interstitial O near the interface of SiO2 on 4H-SiC(11-20), 1.7 Å into the 4H-SiC from interface 2, bonded to 3 Si at charge +2, bonded to 1 C + 1 Si at charge -2 / DFT (r2SCAN) (remark: one site in one model; shallow levels aren't counted; includes a wider rearrangement of the stack; the defect moves or rebonds away from this site) / trap charge state in equilibrium with EF at Ev of 4H-SiC: 2 e / equilibrium defect charge with EF aligned to the bottom of the conduction band of 4H-SiC: -2 e